With r²SCAN, we obtain for Pt2As (C2/m) an As-site Vzz of 5.81 ×10²¹ V/m², an asymmetry parameter η of the As EFG tensor of 0.82, an absolute value of eQV_zz/h at the arsenic nucleus of 43.7 MHz and a frequency of the uppermost As NQR line of 24.2 MHz.
With r²SCAN, we obtain for YPd2Zn4 (P42/mnm) an Y-site Vzz of -4.53 ×10²¹ V/m², an asymmetry parameter η of the Y EFG tensor of 0.34, a Pd-site Vzz of 12.9 ×10²¹ V/m², an asymmetry parameter η of the Pd EFG tensor of 0.01, an absolute value of eQV_zz/h at the palladium nucleus of 206 MHz and a frequency of the uppermost Pd NQR line of 61.8 MHz.
With r2SCAN+U, we obtain for MgMnGaO4 (P4122) a Mg-site Vzz of -0.33 ×10²¹ V/m², an asymmetry parameter η of the Mg EFG tensor of 0.34, an absolute value of eQV_zz/h at the magnesium nucleus of 1.60 MHz, a frequency of the uppermost Mg NQR line of 0.471 MHz, a Mn-site Vzz of -4.16 ×10²¹ V/m² and an asymmetry parameter η of the Mn EFG tensor of 0.72.
With r²SCAN, we obtain for U4Re7Si6 (Im-3m) a Si-site Vzz of 0.37 ×10²¹ V/m² and an asymmetry parameter η of the Si EFG tensor of 0.00.
Calculations on TaNbSi2As2 (P4mm) with r²SCAN yield a Ta-site Vzz of -13.6 ×10²¹ V/m², an asymmetry parameter η of the Ta EFG tensor of 0.00, an absolute value of eQV_zz/h at the tantalum nucleus of 1044 MHz, a frequency of the uppermost Ta NQR line of 224 MHz, a Nb-site Vzz of -4.95 ×10²¹ V/m² and an asymmetry parameter η of the Nb EFG tensor of 0.00.
With r²SCAN, we obtain for CrCo3Ni (P-1) a Cr-site Vzz of 0.90 ×10²¹ V/m², an asymmetry parameter η of the Cr EFG tensor of 0.33, an absolute value of eQV_zz/h at the chromium nucleus of 3.28 MHz, a frequency of the uppermost Cr NQR line of 1.67 MHz, a Ni-site Vzz of -1.18 ×10²¹ V/m² and an asymmetry parameter η of the Ni EFG tensor of 0.12.
With r²SCAN, we obtain for Li4CuNBr2 (Immm) a Br-site Vzz of 3.67 ×10²¹ V/m², an asymmetry parameter η of the Br EFG tensor of 0.57, an absolute value of eQV_zz/h at the bromine nucleus of 27.4 MHz and a frequency of the uppermost Br NQR line of 14.4 MHz.
With r2SCAN+rVV10, we obtain for Rb2TlSbCl6 (P21/c) a Sb-site Vzz of 1.00 ×10²¹ V/m², an asymmetry parameter η of the Sb EFG tensor of 0.78, an absolute value of eQV_zz/h at the antimony nucleus of 13.1 MHz and a frequency of the uppermost Sb NQR line of 3.60 MHz.
Calculations on La2CeNiPt2Sn3 (Amm2) with r²SCAN yield a La-site Vzz of -4.46 ×10²¹ V/m², an asymmetry parameter η of the La EFG tensor of 0.65, an absolute value of eQV_zz/h at the lanthanum nucleus of 22.2 MHz, a frequency of the uppermost La NQR line of 4.55 MHz, a Ni-site Vzz of 2.64 ×10²¹ V/m² and an asymmetry parameter η of the Ni EFG tensor of 0.06.
With r²SCAN, we obtain for Y2MgIr3Si4 (P-4m2) an Y-site Vzz of 3.92 ×10²¹ V/m², an asymmetry parameter η of the Y EFG tensor of 0.31, a Mg-site Vzz of 0.79 ×10²¹ V/m², an asymmetry parameter η of the Mg EFG tensor of 0.00, an absolute value of eQV_zz/h at the magnesium nucleus of 3.79 MHz and a frequency of the uppermost Mg NQR line of 1.14 MHz.
Calculations on NH4OCN (P4/nmm) with r2SCAN+rVV10 yield an O-site Vzz of 9.62 ×10²¹ V/m², an asymmetry parameter η of the O EFG tensor of 0.00, an absolute value of eQV_zz/h at the oxygen nucleus of 5.96 MHz and a frequency of the uppermost O NQR line of 1.79 MHz.
With r²SCAN, we obtain for Ba2LaBiO6 (R-3) a Ba-site Vzz of 6.78 ×10²¹ V/m², an asymmetry parameter η of the Ba EFG tensor of 0.00, an absolute value of eQV_zz/h at the barium nucleus of 38.7 MHz, a frequency of the uppermost Ba NQR line of 19.4 MHz, a La-site Vzz of 5.61 ×10²¹ V/m² and an asymmetry parameter η of the La EFG tensor of 0.00.